- rhombohedral AgBi₂TeS₃ [#166]: HSE06 theoretical band gap 0.0 eV